DFT results

Within r²SCAN-D4//ωB97X-D3(BJ), the reactant complex of the gas-phase reaction Hf(MeCp)2(CH3)2 + HOSiH2OSiH2OH → Hf(OSiH2OSiH2OH)(MeCp)(CH3)2 + MeCpH (singlet; path: direct proton transfer from the second OH; second reactant: a molecular model of a pair of neighbouring silanols; surface modeled: silica; MeCpH: 1-methylcyclopentadiene) (remark: not checked against measurements) is found to have a ΔH_298 with respect to the isolated reactants of -29.8 kJ/mol.
Within PBE0-D3(BJ)//ωB97X-D3(BJ), an intermediate of the gas-phase oxygen transfer Co(CO)3 + N2O → CoO(CO)3 + N2 (doublet, with both the old and the new bonds) (remark: not checked against measurements; spin-contaminated) is found to have a ΔH_298 with respect to the isolated reactants of 56.1 kJ/mol.